DFT results

At the HSE06 hybrid DFT level, Li4MnCo3O8 (R-3m) (-2% biaxial strain in the (0001) plane) shows a net magnetization of 0.12 Bohr magnetons per atom.